Computed values

MgZn3Hg2S6 in P1 by r2SCAN+SOC => electron band mass 0.18 mₑ
cubic pyrochlore Pb2Ta2O7 by GGA-PBEsol => Voigt–Reuss–Hill shear modulus 88.10 GPa, VRH Young's modulus 224.8 GPa, single-crystal elastic constant C11 263.1 GPa, single-crystal elastic constant C12 118.9 GPa, single-crystal elastic constant C44 100.7 GPa
TiCu3 in Pm-3m, in the TiPd3 lattice by r2SCAN+rVV10 => electronic DOS in a window of about ±0.2 eV centered on the Fermi energy 1.248 states/eV per atom, Fermi-surface average of vF 2.643 10⁵ m/s, spin polarization P close to the Fermi level 46.51 %, maximum spin magnetic moment on a single atom 1.130 μ_B
NaCl3 in R-3m by GGA-PBEsol => calculated band-gap energy 2.2 eV
Ge3SeTe2 in P3m1 by rev-vdW-DF2 => E_form -0.1 eV/atom
Cd2Hg3S2Te3 in Imm2, at 3 GPa by GGA-PBEsol => electronic DOS in a window of about ±0.2 eV centered on the Fermi energy 0.374 states/eV per atom
Pt2NiAl4 in R-3m by PBEsol+DMFT => largest paramagnetic-state d-shell local moment at long times 0.092 μ_B, largest equal-time local magnetic moment of any d shell 0.960 μ_B, mass enhancement m*/m 1.109
Ag3AuIn8 in I4/m by BEEF-vdW (remark: doubtful) => electronic DOS in a window of about ±0.4 eV centered on the Fermi energy 0.364 states/eV per atom
CsMg3CdP3 in Pmm2, on the lattice of CsMg3CdAs3 by r2SCAN+D3(BJ) (remark: doubtful) => electron band mass 0.37 mₑ
Fe2Ga2Te5 in P-3m1 by HSE (remark: not the ground state) => maximum spin magnetic moment on a single atom 3.544 μ_B
Hf5Mn4Co in P4/mmm, in the Hf5Ru4Co lattice by LDA => magnetization M 0.2 μB per atom
SbGaO2Se in P4mm, biaxially strained by -0.75% in the (001) plane by vdW-DF-cx => calculated band-gap energy 0.8 eV